Computed values

Compound; System; Method; Remark; Magnitude of the vacuum-level step across the film [eV]
free-standing (001) slab of tetragonal (P42/nmc) Hf0.5Zr0.5O2 with 6 cation layers; indexed with a = 3.6 Å, b = 3.6 Å, c = 5.2 Å, alternating Hf/Zr layers, coverage of 4 H2O per 26 Å² surface cell on each side; r²SCAN+rVV10; "not checked against measurements; it may have no barrier to the lower form; some molecules are loosely bound and turn easily; sensitive to the arrangement of H; only metastable"; 0.08